First-principles data

r2SCAN meta-GGA run on InBP2 in P-4m2 finished: E_f = -0.02 eV per atom
PET-OMat-S (machine-learned potential) run on HfNb4C5 in R-3m finished: E_f = -0.63 eV per atom
DFT-LDA run on NaO in P42/mmc finished: E_f = -0.93 eV per atom; vs experiment: Na2O2 (P-62m): formation enthalpy -123 kcal/mol (298 K)
r2SCAN+D3(BJ) run on SiO2 in I4_1/amd (remark: doubtful: it includes the strain energy of another functional's geometry) finished: E_f = -2.78 eV per atom; vs experiment: SiO2 (phase not stated): formation enthalpy -909 kJ/mol (from combustion enthalpy of the element)
DFT (PBEsol) run on AgGa3 in Cmmm finished: E_f = 0.01 eV per atom
DFT-LDA run on Sn3S2Se in P-3m1 finished: E_f = -0.49 eV per atom
WC run on Ga2SeS, sheet finished: E_f = -0.60 eV per atom
DFT (PBE) run on Sr2MgWS6 in I4/m (remark: doubtful: it includes the strain energy of another functional's geometry) finished: E_f = -1.19 eV per atom
DFT-LDA run on TaTiCSi in R3m finished: E_f = -0.67 eV per atom
DFT (PBE) run on NaLi6Sc in R-3m (remark: doubtful: it includes the strain energy of another functional's geometry) finished: E_f = 0.14 eV per atom
SevenNet-0 (machine-learned potential) run on MgHgSeTe in R3m finished: E_f = -0.63 eV per atom
DFT-LDA run on KLaTi2O6 in Pmm2 finished: E_f = -3.50 eV per atom
MACE-MPA-0 (machine-learned potential) run on Fe3PtNi8 in C2/m finished: E_f = -0.11 eV per atom
DFT (PBEsol) run on Rb2LiInCl6 in P4/mmm finished: E_f = -1.64 eV per atom
r2SCAN meta-GGA run on orthorhombic perovskite RbNbO3 (remark: doubtful: it includes the strain energy of another functional's geometry) finished: E_f = -2.72 eV per atom
DFT (PBE) run on Tb3MnNiB6 in P6_3/m finished: E_f = -0.27 eV per atom